An O atom (bonded to 3 In and 2 Zn; 3.97 Å from the defect) at two interstitial H from a split H2 (charge 0; as one H on metal and a hydroxyl; the metals nearest to either H are In at 1.8 Å, Zn at 2.3 Å, In at 2.6 Å, In at 2.8 Å and In at 3.2 Å) in amorphous In-Zn oxide (In:Zn = 5:1) was studied in HSE06 on r²SCAN geometries (remark: such values missed their lab check; a learned potential made the glass), where its nuclear quadrupole coupling constant C_Q of ¹⁷O equals 1.90 MHz.
An O atom (bonded to 3 Ga; 3.57 Å from the defect) at interstitial H (charge -1; as H on metal; nearest metals Ga at 1.7 Å, Ga at 1.8 Å, Ga at 2.6 Å, Ga at 2.9 Å and Ga at 3.2 Å) in amorphous Ga<sub>2</sub>O<sub>3</sub> (a-Ga<sub>2</sub>O<sub>3</sub>) was studied in r2SCAN (remark: such values missed their lab check; a learned potential made the glass; usually not the lowest form at this charge), where its nuclear quadrupole coupling constant C_Q of ¹⁷O equals 4.78 MHz and its quadrupolar asymmetry equals 0.24.
Within LAK on r²SCAN geometries, an O atom (bonded to 2 In and 2 Zn; 3.61 Å from the defect) at interstitial H (charge -1; as a hydroxyl; nearest metals Zn at 2.2 Å, In at 2.5 Å, Zn at 2.5 Å, Zn at 2.6 Å and Zn at 2.7 Å) in amorphous In-Zn-O with In:Zn = 1:2 (remark: such values missed their lab check; a learned potential made the glass; it may ionize in a larger cell; metals trap two of the electrons, and in HSE06 such forms are almost never as stable as charge +1; includes a lasting rearrangement of the glass; the sign means little, as η is near 1) is found to have a nuclear quadrupole coupling constant C_Q of ¹⁷O of -1.63 MHz.
An O atom (of a hydroxyl; neighbours In at 2.16 Å (which has 5 O), In at 2.22 Å (5 O), Zn at 2.33 Å (5 O); H at 0.981 Å; 0.98 Å from the defect) at two interstitial H from a split H2 (charge 0; as one H on metal and a hydroxyl; the metals nearest to either H are Zn at 1.6 Å, In at 2.7 Å, In at 2.8 Å, Zn at 2.8 Å and In at 3.1 Å) in amorphous indium gallium zinc oxide with an atomic ratio of In:Ga:Zn = 2:1:2 was studied in r2SCAN (remark: such values missed their lab check; a learned potential made the glass), where its nuclear quadrupole coupling constant C_Q of ¹⁷O equals -5.45 MHz and its quadrupolar asymmetry equals 0.54.
Within LAK on r²SCAN geometries, an O atom (bonded to 2 In and 2 Zn; 3.10 Å from the defect) at an O vacancy (charge +2; the missing O was bonded to 1 In and 3 Zn; nearest metals Zn at 1.9 Å, Zn at 2.3 Å, Zn at 2.4 Å, In at 2.5 Å and In at 3.3 Å) in amorphous In-Zn-O with In:Zn = 2:1 (remark: such values missed their lab check; a learned potential made the glass) is found to have a nuclear quadrupole coupling constant C_Q of ¹⁷O of 1.43 MHz.
An O atom (bonded to 4 In; 3.58 Å from the defect) at an O vacancy with one H 3.6 Å away (charge -1; as H on metal; the missing O was bonded to 2 In, 1 Ga and 1 Zn; the metals nearest to the vacant site are Zn at 1.8 Å, In at 1.8 Å, Zn at 2.5 Å, In at 2.7 Å and In at 3.5 Å) in amorphous indium gallium zinc oxide with an atomic ratio of In:Ga:Zn = 4:1:1 was studied in LAK on r²SCAN geometries (remark: such values missed their lab check; a learned potential made the glass; it may ionize in a larger cell; metals trap two of the electrons, and in HSE06 such forms are almost never as stable as charge +1), where its nuclear quadrupole coupling constant C_Q of ¹⁷O equals 2.13 MHz.
Within r2SCAN, an O atom (bonded to 1 In, 1 Ga and 1 Zn at 1.87 to 2.09 Å) in amorphous indium gallium zinc oxide with an atomic ratio of In:Ga:Zn = 3:2:1 (pristine structure from quench run 6) (remark: such values missed their lab check; a learned potential made the glass) is found to have a nuclear quadrupole coupling constant C_Q of ¹⁷O of 6.15 MHz and a quadrupolar asymmetry of 0.18.
Within r2SCAN, an O atom (bonded to 1 In and 2 Ga at 1.82 to 2.14 Å) in amorphous In-Ga-O with In:Ga = 2:1 (pristine structure from quench run 5) (remark: such values missed their lab check; a learned potential made the glass; the sign means little, as η is near 1) is found to have a nuclear quadrupole coupling constant C_Q of ¹⁷O of 4.21 MHz and a quadrupolar asymmetry of 0.91.